Simulation summary

Q: What does r2SCAN give for a (13-2) slab of Ti5V4C6 (#11)?
A: The surface energy γ is 2.12 J/m2.